First-principles data

When chalcopyrite BeSiAs2 (I-42d) is calculated with PET-OMat-S (machine-learned potential), the formation energy is -0.2 eV/atom. When Cd4SSe2Te (P-4m2) is calculated with LDA, the formation energy is -0.5 eV/atom. We ran GGA-PBEsol on Li2BaGeO4 (I-42m) and found that its formation energy is -2.3 eV/atom. When KSrRhH6 (F-43m) is calculated with r2SCAN+D3(BJ)-ATM, the formation energy is -0.6 eV/atom. We ran WC on SrPtGe3 (I4mm) and found that its formation energy is -0.7 eV/atom. We ran MACE-MPA-0 (machine-learned potential) on Nb2NiAl8 (P4/mmm) and found that its formation energy is -0.4 eV/atom. When Mg4NiTl (I422) is calculated with LDA (remark: doubtful: it includes the strain energy of another functional's geometry), the formation energy is -0.1 eV/atom. We ran LDA on CrCuSe4 (P2/m) (remark: doubtful: it includes the strain energy of another functional's geometry) and found that its formation energy is -0.2 eV/atom. When ZnN6 (phase not stated) is measured, the formation enthalpy is 52 kcal/mol (298.15 K). When ZnN6 (C2) is calculated with PET-MAD-S 1.6 (machine-learned potential), the formation energy is 0.3 eV/atom. When Zr8FeNi3 (P422) is calculated with MACE-MPA-0 (machine-learned potential), the formation energy is -0.3 eV/atom. When RhCuAs (F-43m) is calculated with vdW-DF2 (remark: doubtful: it includes the strain energy of another functional's geometry), the formation energy is 0.3 eV/atom. We ran r2SCAN+SOC on Lu4CS2 (Cmmm) and found that its formation energy is -1.5 eV/atom. When ZnB2SiO6 (R-3) is calculated with r²SCAN, the formation energy is -2.5 eV/atom. We ran optB86b-vdW on K2PbBiSb (Ima2) (remark: doubtful: it includes the strain energy of another functional's geometry) and found that its formation energy is -0.2 eV/atom. When V2SSe2Te (P3m1) is calculated with r2SCAN+D3(BJ), the formation energy is -0.8 eV/atom. When MgZnGeO4 (Cmc21) is calculated with r2SCAN+D3(BJ) (remark: doubtful: it includes the strain energy of another functional's geometry), the formation energy is -2.1 eV/atom. Experiment gives ZnSnP2 (I-42d) a formation enthalpy of -86.6 kJ/mol. When ZnSnP2 (R3m) is calculated with AM05 (remark: doubtful: it includes the strain energy of another functional's geometry), the formation energy is -0.1 eV/atom. When MoP (Fm-3m) is calculated with HSE (remark: doubtful: it includes the strain energy of another functional's geometry), the formation energy is 0.1 eV/atom. When Ca2Zn3CdGa2Al2 (C2) is calculated with LDA (remark: doubtful: it includes the strain energy of another functional's geometry), the formation energy is -0.3 eV/atom. When HgCd2SSe2 (P3m1) is calculated with MACE-MPA-0 (machine-learned potential), the formation energy is -0.3 eV/atom. When Pb5GeSe6 (C2/m) is calculated with r²SCAN, the formation energy is -0.6 eV/atom. We ran r2SCAN+D3(BJ)-ATM on In5As2P3 (R3m) (remark: doubtful: it includes the strain energy of another functional's geometry) and found that its formation energy is -0.4 eV/atom. We ran LDA on Ba2GeI6 (R-3m) and found that its formation energy is -1.6 eV/atom. We ran HSE on YSc2AlN4 (R-3m) and found that its formation energy is -1.7 eV/atom. We ran optPBE-vdW on SrCu2S2 (I4/mmm) and found that its formation energy is -1.0 eV/atom. When ZnHg4SSeTe3 (Cm) is calculated with WC, the formation energy is -0.2 eV/atom. We ran mBEEF on LaYAuZn (F-43m) and found that its formation energy is -0.7 eV/atom. When Ta3Ir4Cu (Pmmm) is calculated with SG4, the formation energy is -0.4 eV/atom. In the lab, AlAs (F-43m) shows a formation enthalpy of -27.8 kcal/mol (298 K). When wurtzite AlAs is calculated with HSE (remark: doubtful: it includes the strain energy of another functional's geometry), the formation energy is -0.6 eV/atom. When Au2CoSnS4 (I-42m) is calculated with r2SCAN+rVV10, the formation energy is -0.1 eV/atom. When HfTaCN (Pmma) is calculated with OFR2, the formation energy is -1.2 eV/atom. We ran LDA+SOC on Ba3SSe2 (Immm) (remark: doubtful: it includes the strain energy of another functional's geometry) and found that its formation energy is -2.1 eV/atom.